Task: estimate the DFT (r2SCAN) result for orthorhombic CuSc3C4 in Immm.
Answer: shortest C–C bond length 1.41 Å, dNN(Cu–C) 2.19 Å and dNN(Sc–C) 2.34 Å

Q: What does r2SCAN+rVV10 give for C11H8Br2 in P21?
A: The dNN(C–H) is 1.07 Å, the shortest C–C bond length is 1.21 Å and the dNN(C–Br) is 1.90 Å.

Task: estimate the r2SCAN+U result for triclinic V3TlCs2F12 in P-1.
Answer: dNN(V–F) 1.87 Å, dNN(Tl–F) 2.76 Å and dNN(Cs–F) 2.92 Å

Task: estimate the r2SCAN+U+rVV10 result for monoclinic MnLiRbCl4 in P21/m.
Answer: dNN(Li–Cl) 2.24 Å, dNN(Mn–Cl) 2.41 Å and dNN(Rb–Cl) 3.12 Å

Task: estimate the DFT (r2SCAN) result for monoclinic YTbPm2N4 in P2/m.
Answer: dNN(Tb–N) 2.48 Å, dNN(Y–N) 2.48 Å and dNN(Pm–N) 2.53 Å

Q: What does DFT (r2SCAN) give for tetragonal In12MgLa3 in P4/mmm?
A: The shortest In–In bond length is 3.18 Å, the dNN(Mg–In) is 3.18 Å and the dNN(La–In) is 3.35 Å.

Q: What does DFT (r2SCAN) give for tetragonal Zn4Rh5Cr in P4/mmm?
A: The dNN(Rh–Zn) is 2.56 Å and the dNN(Cr–Rh) is 2.59 Å.

Q: What does r2SCAN+rVV10 give for AuAsAt in P-1?
A: The shortest As–As bond length is 2.44 Å, the dNN(Au–As) is 2.48 Å and the dNN(Au–At) is 2.82 Å.

Task: estimate the DFT (r2SCAN) result for Zr2Mn4Fe3C3 in C2/c.
Answer: dNN(Mn–C) 1.95 Å, dNN(Zr–C) 2.28 Å and shortest Fe–Fe bond length 2.55 Å

Task: estimate the DFT (r2SCAN) result for Sr2InSn5 in Immm.
Answer: dNN(In–Sn) 3.10 Å, shortest Sn–Sn bond length 3.14 Å and shortest Sr–Sr bond length 3.33 Å

Q: What does r2SCAN+rVV10 give for Li3TlTiSe4 in P-43m?
A: The dNN(Ti–Se) is 2.37 Å, the dNN(Li–Se) is 2.64 Å and the dNN(Tl–Se) is 3.10 Å.

Task: estimate the DFT (r2SCAN) result for orthorhombic AlZn2AcSi in Imm2.
Answer: dNN(Zn–Si) 2.50 Å, shortest Zn–Zn bond length 2.56 Å, dNN(Zn–Al) 2.57 Å and dNN(Ac–Si) 3.31 Å

Task: estimate the r2SCAN+rVV10 result for ThPu2I6 in R3m.
Answer: dNN(Pu–I) 3.17 Å and dNN(Th–I) 3.22 Å

Task: estimate the DFT (r2SCAN) result for tetragonal ZnCuRh2 in P4/mmm.
Answer: dNN(Rh–Cu) 2.57 Å and dNN(Rh–Zn) 2.57 Å

Task: estimate the r2SCAN+U result for Ra2LaCu2CoO7 in Pmmm.
Answer: dNN(Co–O) 1.79 Å, dNN(Cu–O) 1.97 Å, dNN(La–O) 2.52 Å and dNN(Ra–O) 2.82 Å

Q: What does r2SCAN+U give for triclinic V2Li6O7 in P-1?
A: The dNN(V–O) is 1.77 Å and the dNN(Li–O) is 1.93 Å.